DFT results

When K3Pd3P2 (R-3m) is calculated with r2SCAN, the volume is 23.7 Å^3/atom.

When GeSb2O6 (Pnma) (no spin) is calculated with r2SCAN, the volume is 13.0 Å^3/atom.

We ran r2SCANh on MgHgSi2As4 (I-4) and found that its volume is 23.5 Å^3/atom.

When FeGaGe (Fmmm) is calculated with r2SCAN, the volume is 14.6 Å^3/atom.

We ran r2SCAN on Sm2Ni2Hg (Cmmm) and found that its volume is 20.8 Å^3/atom.

We ran r2SCAN on Nb2SnB (P63/mmc) and found that its volume is 16.4 Å^3/atom.

We ran HSE06 on LaYO3 (Ibca) and found that its volume is 16.5 Å^3/atom.

We ran r2SCAN+rVV10 on Ba3Nb4O12 (Im-3m) and found that its volume is 13.9 Å^3/atom.

When PbCuPdSe3 (P212121) is calculated with r2SCAN, the volume is 23.1 Å^3/atom.

We ran HSE06 on Ca3PtV12O32 (P1) and found that its volume is 13.2 Å^3/atom.

We ran r2SCAN on La3Ir2Cu (Pnma) and found that its volume is 24.6 Å^3/atom.

We ran HSE06 on K2ZnGeO4 (Pca21) and found that its volume is 15.4 Å^3/atom.